Computed values

D023 MnPd<sub>3</sub>, (001) surface
functional: r²SCAN
E<sub>surf</sub>: 1.72 J/m^2

MnNiAs (manganese nickel arsenide) (P-62m, hexagonal)
functional: r²SCAN
E<sub>form</sub>: -0.40 eV/atom